DFT results

Crystal & Symmetry & System & Theory & Local magnetic moment on Fe [Bohr magnetons] \\
\hline
hexagonal TiB2 & P6/mmm & Fe_{B} center & PBEsol on r²SCAN geometries & 0 \\